DFT results

When BeGaAlSe4 (space group I-4) is calculated with r2SCAN, the energy separation between the two highest valence bands is 0.00 eV. We ran r2SCAN on LuCuO2 (space group R-3m) and found that its rigidity modulus is 40.1 GPa, its Young modulus is 110 GPa, its Poisson ratio (ν) is 0.37, its mass density is 7.76 g/cc, its B is 131 GPa and its A_U is 3.5. When Ba4Eu4Zn3PtO15 (space group P6_3mc) is calculated with r2SCAN, the energy above hull (E_hull) is 7 meV/atom, the E_coh per atom is 5.08 eV atom⁻¹, the mass density is 7.50 g/cc and the spin-orbit-corrected formation energy per atom is -2.513 eV atom⁻¹. When Ba9In3N2 (space group P6_3/mmc) is calculated with r2SCAN, the magnetization is 0.048 T and the spin polarization ratio at the Fermi level is -44 %.